With transition-state theory on r2SCAN+rVV10, we obtain for a lone Mo ad-atom on Ir(100) (remark: this method missed its lab check on barriers) a hopping rate per path in the easiest direction at 25 °C of 5.3e-11 s⁻¹, a hopping rate per path in the easiest direction at 100 °C of 2.1e-06 s⁻¹, a hopping rate per path in the easiest direction at 250 °C of 0.35 s⁻¹ and a hopping rate per path in the easiest direction at 400 °C of 280 s⁻¹.

Calculations on (cyclopentadienyl)tris(dimethylamido)hafnium adsorbed on a full inhibitor layer of trichloro(propyl)silane (bound by Si(nPr)Cl3 + H* → SiC3H7Cl2* + HCl; 2.5 per nm²) on amorphous HfO₂ film surface with an areal OH density of 6.7/nm² (supercell area of 1.19 nm²) with rev-vdW-DF2//r2SCAN+rVV10 (remark: not checked against measurements; one patch of a glass that a learned potential made) yield an energy of molecular adsorption, with negative values meaning bound of -0.73 eV.

With r2SCAN with semicore states, we obtain for an In atom (bonded to 6 O at 2.05 to 2.44 Å) in a-InGaZnO (In:Ga:Zn = 3:2:1) (quenched sample no. 2, free of defects) (remark: such values missed their lab check, which had only other elements; a learned potential made the glass; the sign means little, as η is near 1) a ¹¹⁵In nuclear quadrupole coupling constant (C_Q) of 348 MHz.

Calculations on AlN (wurtzite), Sc content 4.17% of cation sites (relaxed lattice parameters and positions (zero stress), one Al₄₆Sc₂N₄₈ SQS, no configurational averaging) with DFT (PBEsol) yield a longitudinal bulk acoustic wave velocity along the c axis, open circuit of 10.50 km/s.